At the PBEsol level, Al substituting for Si in hexagonal NbSiC2 (P6_3mc) (site fraction 1/8) shows a mean density of states in a window of roughly ±0.4 eV centred on EF of 0.376 states/eV per atom. At the LDA level, a neutral Si antisite on the Hf site in rhombohedral HfSiC2 (R3m) (28-atom supercell, elemental reference states) (remark: doubtful: it includes the strain energy of another functional's geometry) shows an energy of formation of 0.61 eV. According to Stillinger-Weber (force field), monoclinic Cd2Hg3ZnSe3Te3 (Cm) has a vt (polycrystal) of 1.715 km/s and a Debye temperature ΘD from the average sound velocity of 184.4 K. According to r2SCAN, Sn substituting for In in chalcopyrite CuInSe2 (biaxial ε∥ = +1.5% on (001), 25% Sn) has a computed energy gap between occupied and unoccupied states of 0.000 eV. At the optB88-vdW level, a neutral Pb vacancy in PbGe (F-43m) (32-atom cell, Pb-rich) (remark: doubtful: it includes the strain energy of another functional's geometry) shows an energy of formation of 0.44 eV. According to HSE03, a (11-20)-oriented surface of rhombohedral Be3CdS3Se (R3m) (thickness t = 9.0 Å) has a computed E_gap of 2.45 eV. At the r2SCAN level, a neutral Li interstitial defect in orthorhombic CdP2 (24-atom supercell) shows a maximum host-atom displacement of 0.287 Å. At the r2SCAN level, a neutral Si interstitial in tetragonal LaPt2Si2 (I4/mmm) (25-atom supercell, elemental reference states) (remark: doubtful: it includes the strain energy of another functional's geometry) shows an energy of formation of 3.94 eV. At the HSE06@PBE level, a (001)-oriented surface of monoclinic GaAlS3 (C2/m) (thickness t = 20.3 Å) shows a computed lowest direct bandgap of 2.704 eV. According to PET-MAD-S 1.6 (machine-learned potential), tetragonal Ag3Br2I (I4/mmm) has a Hill-averaged shear modulus GH of 7.72 GPa, an E_Hill of 21.77 GPa, an elastic modulus C11 of 52.74 GPa, an elastic modulus C12 of 33.63 GPa, an elastic modulus C13 of 31.89 GPa and an elastic modulus C33 of 66.81 GPa. At the PBEsol level, a neutral Sn antisite on the Ge site (next to 4 Ge) in tetragonal SnGe3 (P-4m2) (32-atom supercell) shows an average outward displacement of the defect's nearest neighbors of 0.133 Å and a maximum host-atom displacement of 0.133 Å. According to r2SCAN, P substituting for O (next to 2 Nb) in monoclinic TaNbO5 (P2/m) (site fraction 1/20) (remark: doubtful: it includes the strain energy of another functional's geometry) has a ΔE_sub of 7.02 eV. According to PBEsol+U, a (110)-oriented surface of tetragonal HfTiO4 (I4_1md) (thickness t = 9.4 Å) has an electron affinity (EA) of 4.45 eV. According to PBEsol, a 2D sheet of BaZrPCl has a unit cell dimension a of 4.107 Å, a mean NN distance of 2.745 Å, a vertical distance between the top and bottom atoms of 4.913 Å and a mean separation ⟨d⟩ between zirconium and its 3 closest neighbors of 2.529 Å. At the PBEsol level, the (100) surface of RuRh (C2) (5.7 Å film) shows a mean density of states in a window of roughly ±0.2 eV centred on EF of 1.321 states/eV per atom. At the PBE level, a (110) slab of Rh (approximately 8 Å thick) shows a mean density of states in a window of roughly ±0.2 eV centred on EF of 1.612 states/eV per atom.